First-principles data

tetragonal CdSnSb2 (space group I-42d)
functional: DFT (PBEsol)
remark: without LO-TO splitting
top zone-centre optical mode: 178 cm-1